Computed values

crystal	space group	system	method	volume [Å³ per atom]
CsNaPdBi2	Cmcm	-	r²SCAN+rVV10	33.0
MgBe2F6	C2	-	hybrid DFT (HSE06)	17.4
RbCoO2	C222	-	r²SCAN+U	17.8
NaCrVF6	R3	-	r²SCAN+U	12.9
BaSrTiGeO6	F-43m	-	DFT (r2SCAN)	11.9
CuVS2	P6_3mc	nonmagnetic calculation	DFT (r2SCAN)	14.9
SrHgS2	R-3m	-	hybrid DFT (HSE06)	24.0
Be2(BO3)Br	P3	-	r²SCAN+rVV10	13.8